Calculated properties

crystal, space group, method, result
NbVCAs, P-3m1, r²SCAN, mean Bader charge (Nb) 1.48 e; mean Bader charge (V) 1.35 e; mean Bader charge (C) -1.81 e; mean Bader charge (As) -1.02 e
Tl2Mn2TiS6, C2/m, r²SCAN, "sizes of spin moments (with spin-orbit coupling, Mn) 3.75 μB; sizes of spin moments (with spin-orbit coupling, Ti) 0.21 μB; net spin moment (with spin-orbit coupling) 7.99 μB per formula unit"
Li3Pt2P, I41/amd, r²SCAN, states at Fermi level with spin-orbit coupling 0.23 per eV per atom; cohesive energy with spin-orbit coupling 3.82 eV/atom
thorium nitride bromide, P4/nmm, HSE, calculated least direct gap 3.79 eV; calculated band gap with spin-orbit coupling 3.62 eV; calculated least direct gap with spin-orbit coupling 3.65 eV
CaPt5As2, Immm, r²SCAN, mean Bader basin volume (Ca) 13.3 Å³; mean Bader basin volume (Pt) 19.5 Å³; mean Bader basin volume (As) 15.0 Å³
Cs2Cu(SO4)2·6H2O, P21/c, r²SCAN shifted to the HSE06 gap, onset of direct absorption at 1 per μm 5.72 eV; calculated onset above band gap 1.14 eV; onset of direct absorption at 10 per μm 9.79 eV; direct absorption at 589 nm 0.00 per μm; efficiency of an ideal solar cell 0.5 μm thick by direct absorption 0.0 %
Y2Pt3AuSi4, P-4m2, r²SCAN, states at the Fermi level 0.35 per eV per atom
Cs2ZnCrS4, Fddd, r²SCAN+rVV10, field gradient Vzz (S) -5.60 ×10²¹ V/m²; field gradient's asymmetry (S) 0.08; quadrupole coupling size (S) 9.40 MHz; highest NQR line (S) 4.71 MHz